gaseous BBr, name: boron monobromide by ωB97X-D3(BJ) -> B-Br distance 1.888 Å
gaseous BBr2I⁻, doublet, anion of: dibromoiodoborane by ωB97X-D3(BJ) -> B-Br distance (center to ligand) 1.996 Å, B-I distance 2.217 Å, Br-B-Br angle 113 degrees, Br-B-I angle 113 degrees
ligand redistribution BBr₃(g) + AlH(CH₃)₂(g) → BHBr₂(g) + Al(CH₃)₂Br(g) by ωB97X-D3(BJ) -> B-Br distance (reacting bond in the first reactant) 1.89 Å, B-Br Mayer bond order (reacting bond in the first reactant) 1.38, Hirshfeld charge on the B in the first reactant 0.09 e, Al-H distance (reacting bond in the second reactant) 1.59 Å, Al-H Mayer bond order (reacting bond in the second reactant) 0.94, Hirshfeld charge on the Al in the second reactant 0.55 e